Computed values

clean p(2×2)-reconstructed Si(100) surface with asymmetric dimers compared with amorphous Al2O3 bearing 7.2 OH groups per nm², initial uptake of SiH4 with no inhibitor, precursor at 10 Pa by transition-state theory on optB88-vdW//r2SCAN+rVV10 (no better than guessing on published processes) (remark: r2SCAN+rVV10 missed its lab check on sticking probabilities; first steps on ideal surfaces, not a film's selectivity; one patch of a glass that a learned potential made; the slab has a lower form; this approach missed its lab check on selectivity; uptake on Al2O3 is rough) -> log10 uptake rate ratio (bare Si to Al2O3) at 500 °C 2.8